Calculated properties

Q: What does HSE06 on r2SCAN geometries give for interstitial Ni at the Ga core of the 30° Shockley partial in GaAs (space group F-43m) (Burgers vector 1/6⟨112⟩, line along ⟨110⟩, glide plane (111), core structure: glide set, with its core atoms paired along the line, one defect per 16.0 Å of line) (remark: the same calculation in r2SCAN missed its lab check in Si)?
A: The Eb to the dislocation (q = 0, Eb > 0 attractive) is 0.55 eV and the Eb to the dislocation (q = +1, Eb > 0 attractive) is 0.61 eV.

Task: estimate the LDA on rescaled PBEsol geometries result for ruthenium metal (30-34) (space group P63/mmc, #194) (unreconstructed, terrace ending in a close pair of planes, vicinal to (10-11), lowest-energy edge termination in PBEsol, whose least coordinated atom is Ru with 7 neighbours) (remark: not checked against measurements).
Answer: electron work function 5.14 eV
In the lab, Ru (hcp, P63/mmc) shows a work function of 4.71 eV (298 K).